1. single-layer h-BN (no substrate) with C_B next to V_N: rev-vdW-DF2 (remark: not checked against measurements) complex binding energy (neutral pair from neutral constituents, positive = bound) 2.08 eV
2. substitutional V on the W site next to a vacancy of Se in a freestanding 2H-WSe2 monolayer: r2SCAN+rVV10 (remark: not checked against measurements) complex binding energy (neutral pair from neutral constituents, positive = bound) 0.03 eV
3. W on Mo's site beside O on S's site in free-standing monolayer 2H-MoS2: r2SCAN+rVV10 (remark: not checked against measurements) complex binding energy (neutral pair from neutral constituents, positive = bound) 0.06 eV
4. Ir on Pt's site beside a vacancy of Se in free-standing monolayer 1T-PtSe2: r2SCAN+rVV10 (remark: depends on the cell's size; not checked against measurements) complex binding energy (neutral pair from neutral constituents, positive = bound) 0.29 eV
5. RhSi [P213], Rh-Si divacancy: PBEsol (remark: not checked against measurements) complex binding energy (Si vacancy and Rh vacancy, positive = bound) 0.16 eV
6. CaSi [Cmcm], Ca_Si-V_Si pair: RPBE (remark: not checked against measurements; uses lower magnetic states in which it wasn't relaxed) complex binding energy (Si vacancy and Ca on Si's site, positive = bound) 1.01 eV
7. Al5W [P6322], Al-W divacancy: PBEsol (remark: not checked against measurements) complex binding energy (Al vacancy and W vacancy, positive = bound) 0.31 eV
8. vacancy on the W sublattice paired with a neighbouring H adatom in free-standing monolayer 2H-WS2: rev-vdW-DF2 (remark: not checked against measurements) complex binding energy (neutral pair from neutral constituents, positive = bound) 2.24 eV